Calculated properties

Compound; Space group; Method; Mean distance from the Ta site to its 12 nearest neighbours [Å]
Ta4InGa; C2/m; r2SCAN meta-GGA; 2.982
W2Ta3Ni; Cm; r2SCAN meta-GGA; 2.894